Computed values

Compound & Symmetry & System & Theory & Remark & Isotropic ⁸⁹Y hyperfine coupling a [MHz] & Axial ⁸⁹Y hyperfine coupling b (A∥ = a + 2b) [MHz] \\
\hline
cubic Y$_2$O$_3$ & Ia$\bar{3}$ & $\mathrm{H_{i}}$–$\mathrm{Hf_{Y}}$ center, charge -1, spin 1/2, on the Y site with 6 O at a mean 2.28 Å, about C1 symmetry, nucleus: Y with 6 O at 2.25 to 2.38 Å, 3.8 Å from the atom with the most spin & r2SCAN on HSE06 geometries & hardly checked against measurements for such a metal; the orbital term is left out, and may be large; the isotropic part lacks core polarization & -29.3 & -3.57 \\
m-HfO$_2$ & - & $\mathrm{Cu_{i}}$–$\mathrm{Y_{Hf}}$ center, charge +1, spin 1/2, about C1 symmetry, nucleus: Y with 7 O at 2.16 to 2.34 Å, part of the defect, 3.0 Å from the atom with the most spin & HSE & hardly checked against measurements for such a metal; the isotropic part lacks core polarization & 1.11 & 0.05 \\
zircon-type HfSiO$_4$ & - & $\mathrm{Y_{Hf}}$–$\mathrm{La_{Hf}}$ center, charge 0, spin 1, about C1 symmetry, nucleus: Y with 8 O at 2.19 to 2.60 Å, part of the defect, 5.77 Å from the atom with the most spin & HSE & the defect's images may have set the spin's place; the isotropic part lacks core polarization & 4.27 & -0.95 \\
alpha-Al2O3 & R-3c & Y on Al's site next to Zr on Al's site, charge 0, spin 1/2, about C3 symmetry, nucleus: Y with 6 O at 2.08 to 2.28 Å, part of the defect, 2.86 Å from the atom with the most spin & r2SCAN on HSE06 geometries & hardly checked against measurements for such a metal; the isotropic part lacks core polarization & -5.32 & -0.80 \\
quartz-type GeO$_2$ & - & $\mathrm{Y_{Ge}}$ center, charge 0, spin 1/2, about C1 symmetry, nucleus: Y with 6 O at 2.04 to 3.05 Å, part of the defect, 2.48 Å from the atom with the most spin & PBEsol on HSE06 geometries & a lower, rearranged state exists; the isotropic part lacks core polarization & 5.41 & 0.09 \\